Computed values

* LiTa₃Si₆N₁₂ in P6₃/mcm, No. 193: r²SCAN net magnetic moment μ 0.00 Bohr magnetons per atom
* Bi₂CdO₆ in P3̄1m, No. 162: r²SCAN mass per unit volume 8.19 g/cm3, decomposition energy (negative if stable) 67 meV per atom, cohesive energy 3.48 eV atom⁻¹
* AgZn₂AlO₄ in I4̄2m, No. 121: HSE06 computed bandgap 1.92 eV
* Ni₃Mn₃V₄O₁₆ in C222₁, No. 20: r2SCAN+U (remark: the magnetic order is undecided) largest site-resolved magnetic moment 4.10 μ_B, saturation magnetic polarisation J_s 0.44 T, energy of the lowest non-ferromagnetic order relative to the ferromagnetic state -4 meV per magnetic atom
* Ti₅Fe₂Ru₈Sn₂Si₃ in R3̄m, No. 166: r2SCAN+rVV10 E_form -0.73 eV atom⁻¹
* Ba₃Ca₃IrGa₂ in P6̄2m, No. 189: r²SCAN incompressibility 26 GPa
* NdYAl₂O₆ in P2₁/m, No. 11, (121̄) facet, against: SiC: r²SCAN (remark: 4f levels left out) semilocal ionization energy 7.17 eV, semilocal electron affinity χ = E_vac − E_C 1.81 eV
* V₂Tc in Cmmm, No. 65: r²SCAN V/N 13.4 Å^3/atom
* PtV₅F₂₄ in P1̄, No. 2: r2SCAN+rVV10 incompressibility 32 GPa
* Gd₂IrO₆ in P2₁2₁2₁, No. 19: r²SCAN V/N 13.4 Å^3/atom
* RbPbBiF₆ in Cm, No. 8, element: F, temperature: 800, vacancies: 0: PET-MAD corrected by r2SCAN+U, by classical dynamics log₁₀ D*_F (800 K, perfect crystal, MD with DFT-corrected potential, value or upper limit) -4.82 cm²/s, base-10 logarithm of the partial ionic conductivity of fluorine at 800 K with no defects introduced (value or upper bound) 0.23 log₁₀ of S/cm, F diffusion activation energy E_a (pristine crystal, MD with a DFT-corrected MLIP) 0.27 eV
* Th3Ni13B2 in P6/mmm, (0001) surface: r²SCAN non-dissociative NH₃ adsorption energy with the r2SCAN functional -0.83 eV
* TlCu2Te2 in I4/mmm: PBEsol incompressibility 40 GPa
* PtSbI in P2₁/m, No. 11: r2SCAN+rVV10 net magnetic moment μ 0.00 Bohr magnetons per atom
* Ta2InC in P63/mmc: r²SCAN mass per unit volume 13.07 g/cm3, decomposition energy (negative if stable) 59 meV per atom, cohesive energy 6.95 eV atom⁻¹, density of states at the Fermi energy 0.40 per eV per atom
* Cu3B2O6 in Cmmm: r2SCAN+U+rVV10 shear modulus of elasticity 44 GPa, Young's modulus (Y) 122 GPa
* K₂SrTeI₂ in Ibam, No. 72, (010) facet, against: InP: band alignment (HSE06, as a correction to r2SCAN+rVV10) (remark: from the mean of two faces 0.4 eV apart) E_CBM − E_CBM(InP) for the most stable facet in HSE06 2.87 eV, HSE06 hole injection barrier from InP at the lowest-energy surface -0.74 eV, lowest carrier injection barrier from InP calculated with the HSE06 hybrid functional -0.74 eV
* Rb₂TlAs₂Cl₉ in P3̄m1, No. 164: r2SCAN+rVV10 incompressibility 21 GPa
* Bi₂S₃ in R3̄m, No. 166, (0001) facet: r2SCAN+rVV10 ionization potential 6.39 eV
* Ra₂P₂S₆ in P3̄m1, No. 164: r2SCAN+rVV10 E_form -1.35 eV atom⁻¹
* Li₃NbMo₂Se₄ in P1̄, No. 2: r2SCANh E_form -1.00 eV atom⁻¹
* In₃Te₂ in R3̄m, No. 166, (0001) facet: r2SCAN+rVV10 surface energy per unit area 0.39 J/m^2
* Ruddlesden-Popper Ca₃Ru₂O₇: r2SCAN+rVV10 mass per unit volume 5.02 g/cm3, decomposition energy (negative if stable) 11 meV per atom, cohesive energy 5.64 eV atom⁻¹, density of states at the Fermi energy 0.30 per eV per atom
* Ru₃BiSb₅ in Pmn2₁, No. 31, (310) facet: r²SCAN (remark: on (310), next to Ru) dissociation barrier of adsorbed H₂ (r2SCAN) 0.03 eV, E_TS for H₂ dissociation in r2SCAN -0.70 eV, r²SCAN co-adsorption energy of adjacent H₂ fragments -0.73 eV